First-principles data

Q: What does r²SCAN give for an interstitial N$_2$ molecule in a-InGaZnO of composition In:Ga:Zn = 1:1:2 (charge 0, as an N2 molecule, with N bonded to no metal, and N bonded to Zn at 2.31 Å) (remark: a learned potential made the glass)?
A: The N–N bond distance is 1.094 Å, the maximum harmonic wavenumber ν̃_max of the defect atoms, host held fixed is 2388 1/cm and the mean Bader atomic charge Q$_B$ of the specified N atoms is -0.03 e.

Task: estimate the r²SCAN result for the molecular N$_2$ interstitial defect in a-InGaZnO$_4$ cooled at a rate of 270 K ps⁻¹ (Q = 0, molecular N$_2$ configuration, N–metal coordination number 0 for both atoms) (remark: a learned potential made the glass).
Answer: N–N bond distance 1.095 Å, maximum harmonic wavenumber ν̃_max of the defect atoms, host held fixed 2379 1/cm and mean Bader atomic charge Q$_B$ of the specified N atoms -0.05 e